Simulation summary

- Ga3Fe9Ti4 (Pm-3m, No. 221): r2SCAN net moment 1.06 μB per atom
- ZnY4LiSi2 (I4/mcm, No. 140): r2SCAN net moment 0.00 μB per atom
- Sr3GeO (P6_3/mmc, No. 194): r2SCAN+rVV10 net moment 0.00 μB per atom
- Ti8Sc11Sb8Te3 (I4/mmm, No. 139): PBEsol net moment 0.00 μB per atom
- CuN2AsF6 (P2_1/c, No. 14): r2SCAN+rVV10 net moment 0.00 μB per atom
- HgP2 (P6_3/mmc, No. 194): r2SCAN+rVV10 net moment 0.00 μB per atom
- thorium oxide difluoride (P-3c1, No. 165): r2SCAN+rVV10 net moment 0.00 μB per atom
- Bi4Si3Se12 (I-43d, No. 220): r2SCAN+rVV10 net moment 0.00 μB per atom
- TmAu2 (I4/mmm): r2SCAN (remark: 4f moments left out) net moment 0.00 μB per atom
- Al5GaIn5ScO18 (Cm, No. 8): r2SCAN net moment 0.00 μB per atom
- Ba3In6Al6Si6O32F2 (P-1): r2SCAN net moment 0.00 μB per atom
- TaSi4N7 (F-43m, No. 216): HSE06 net moment 0.00 μB per atom